Computed values

In4CdMgO8 (C2/m), neutral oxygen self-interstitial, 28-atom host supercell by DFT-HSE06 → calculated largest E_g near the Fermi energy 2.207 eV, calculated E_gap (HOMO-LUMO) 2.207 eV
Ga3Fe (P4_2/mnm), substitutional tantalum on the gallium site (2-fold site), 1 in every 24 substituted by DFT-HSE06 (remark: doubtful: it includes the strain energy of another functional's geometry) → substitution energy E_sub 1.68 eV
Cr2Fe5 (I4/mmm) by MEAM (force field) → average volume per atom 11.8 Å3/atom
Al6PtSr (P4/mmm), neutral missing platinum atom, 32-atom host supercell by DFT-PBEsol → DOS near E_F (about ±0.4 eV) 0.308 states/eV per atom
FeScSi (P4/nmm), (1 0 0) slab, 9.7 Å thick film by rMS-RPBEl → work function Φ 3.86 eV
Bi3La8Te4Se (R-3m), neutral selenium-on-tellurium antisite defect (site 1 of 2), 32-atom host supercell by DFT-r2SCAN → mean radial displacement of the defect's first coordination shell (positive outward) -0.118 angstrom, maximum atomic displacement in the host lattice 0.118 angstrom
CaTi2O4-type Cr2MgO4, neutral missing oxygen atom (next to 3 Cr and 2 Mg), relative to the pure elements, supercell of 42 atoms by DFT-PBEsol (remark: not the ground state) → defect formation energy 5.00 eV
FeMnB3 (Cmcm) by MACE-MPA-0 (machine-learned potential) → bulk elastic modulus 227 GPa
Pd2ZrSi2 (Cmc2_1), neutral missing silicon atom (5-fold site), 30-atom host supercell by r²SCAN+D3(BJ)-ATM → DOS near E_F (about ±0.4 eV) 0.438 states/eV per atom
Bi2GaZr2Hf4 (Amm2) by MS1 (remark: doubtful: the cell isn't fully relaxed) → DOS near E_F (about ±0.4 eV) 0.403 states/eV per atom, Hf6GaBi2–Zr6GaBi2 mixing energy (P-62m endmembers as reference) -32.11 meV/atom
PtVHf2 (P4/mmm), (1 1 0) slab, 4.6 Å thick film by MACE-MPA-0 (machine-learned potential) → surface formation energy 1.62 J m-2
ordered Zr0.125Ti0.875Se (Cm) by DFT-r2SCAN → average bond length from Ti to its 8 closest atoms 2.735 angstrom, average bond length from Zr to its 8 closest atoms 2.791 angstrom
Sr3As2 (P-3m1), (0001) slab, 20.2 Å thick film by PBEsol+D3(BJ) → ionization potential (IP) 3.05 eV
CuLi5Sb2S8 (P1) by DFT-r2SCAN (remark: doubtful: it includes the strain energy of another functional's geometry) → ΔH_f -0.90 eV atom⁻¹
Mg4SiGe3P2As6 (P1) by B1WC → calculated electronic band gap 1.99 eV
Ag3Sb (Pmmn) by DFT-r2SCAN → DOS near E_F (about ±0.4 eV) 0.203 states/eV per atom
ZnSc4N3 (P6_3/mmc) by MACE-MPA-0 (machine-learned potential) → arithmetic mean of the Voigt and Reuss shear moduli 85.44 GPa, polycrystalline Young's modulus (Hill) 204.1 GPa, elastic stiffness c11 275.0 GPa, elastic stiffness c12 63.44 GPa, elastic stiffness c13 41.41 GPa, elastic stiffness c33 182.4 GPa
ordered W0.4Mo0.6Se2, two-dimensional structure by LAK → ionization potential (IP) 5.41 eV
Nb2Na2Se3S (P3m1), neutral missing selenium atom (site 3 of 3), relative to the pure elements, supercell of 32 atoms by DFT-r2SCAN → defect formation energy 4.00 eV
VTiHfSe6, neutral missing selenium atom (next to 2 Hf and 1 Ti) in a sheet, 27-atom host supercell by DFT-HSE06 (remark: doubtful: the average over energy may be far from the value at the Fermi level itself, and can even change the other way) → DOS near E_F (about ±0.4 eV) 0.082 states/eV per atom
Pt4CaP2 (P4_2/mnm), neutral calcium-on-platinum antisite defect, 28-atom host supercell by DFT-PBEsol → DOS near E_F (about ±0.4 eV) 0.431 states/eV per atom
Nb2Tl5S4Cl9 (Immm), Cd substituting for Tl (6-fold site), 1 in 10 by DFT-HSE06 (remark: doubtful) → net spin magnetization integrated over the cell 1 μ_B
NaCsPH (P3m1), (11-20) slab, 15.2 Å thick film by r²SCAN+D3(BJ) → surface formation energy 0.44 J m-2
Bi2Ca2KCs (P4mm) by DFT-r2SCAN → elastic stiffness c44 4.14 GPa, Poisson's ratio (Hill) 0.301, v_L (polycrystal) 2.558 km/s, transverse sound velocity v_t of the polycrystalline aggregate 1.365 km/s, θ_D from elastic constants 129.1 K
SnZnSiO5 (Amm2), neutral missing zinc atom (2-fold site), 48-atom host supercell by DD-RSH-CAM (remark: doubtful) → calculated largest E_g near the Fermi energy 1.898 eV, calculated E_gap (HOMO-LUMO) 1.898 eV
Ba2KO6I (R-3), neutral missing oxygen atom, relative to the pure elements, supercell of 30 atoms by DFT-r2SCAN → defect formation energy 2.73 eV
TaCs2Br6 (P-3m1), (0001) slab, 18.8 Å thick film by DFT-PBEsol → surface formation energy 0.04 J m-2
TeBr4 (C2/c), neutral interstitial helium, 30-atom host supercell by r²SCAN+rVV10 → calculated largest E_g near the Fermi energy 2.448 eV, calculated E_gap (HOMO-LUMO) 2.448 eV
3R-CuScO2, substitutional tellurium on the scandium site, 1 in every 7 substituted by DFT-HSE06 → calculated E_gap (HOMO-LUMO) 1.468 eV, net spin magnetization integrated over the cell 1 μ_B, largest on-site spin moment 0.233 μ_B
ordered W0.6875Mo0.3125 (Pm), neutral missing tungsten atom (site 3 of 8), 32-atom host supercell by HISS → DOS near E_F (about ±0.4 eV) 0.339 states/eV per atom
Hf3ZrS8, Te substituting for S (next to 2 Hf and 1 Zr) in a sheet, 1 in 24 by N12-SX → calculated largest E_g near the Fermi energy 1.840 eV, calculated E_gap (HOMO-LUMO) 1.840 eV
Ag5LaF8 (I-4m2), substitutional mercury on the silver site (site 2 of 2), with 20% mercury by DFT-HSE06 → calculated largest E_g near the Fermi energy 2.739 eV, calculated E_gap (HOMO-LUMO) 0.000 eV